Calculated properties

| Formula | Space group | Case | Functional | Remark | Result |
|---|---|---|---|---|---|
| a-SiCN:H with 39 at.% H (modeled as Si36N22C28H54) | - | one He atom, TS at the diffusion bottleneck of one supercell, ring containing 13 Si, 10 C and 3 N, centred 1.98 Å from the nearest atom of the undistorted network, closest approach He···H 2.04 Å | r2SCAN+rVV10 | the glass is a bond-switching model | net Bader charge of the helium atom -0.02 e; greatest distance moved by any atom of the glass 0.29 Å; energy cost of deforming the glass 0.03 eV |
| amorphous Al2SiO5 network | - | one He atom, energetically preferred site in one glass model, centered 2.63 Å from the nearest atom of the unperturbed network, closest approach He–O at 2.65 Å, guest at rest | r2SCAN+rVV10 | a learned potential made the glass | net Bader charge of the helium atom -0.02 e; greatest distance moved by any atom of the glass 0.02 Å; energy cost of deforming the glass 0.00 eV |
| silicon | P63/mmc | interstitial He at the I3 (T2) stacking fault on (0001), net charge 0 e | r2SCAN (VASP) | - | Bader charge of He at the lowest-energy site in or adjacent to the fault -0.1 e; minimum He–Si separation for the most stable site at or adjacent to the fault 2.547 Å; Bader charge on He in the bulk-like region far from the fault -0.1 e; shortest nearest-neighbour distance d(He–Si) at a site remote from the fault 2.546 Å; V_rel (far from the fault) 3.2 Å³ |
| gallium phosphide | F-43m | He interstitial at the (111) intrinsic stacking fault, net charge 0 e | r2SCAN (VASP) | - | helium Bader net charge at the most energetically favourable site within the fault -0.1 e; minimum He–Ga separation for the most stable site within the fault 2.521 Å; Bader charge on He in the bulk-like region far from the fault -0.1 e; shortest nearest-neighbour distance d(He–Ga) at a site remote from the fault 2.413 Å; V_rel (far from the fault) 3.8 Å³ |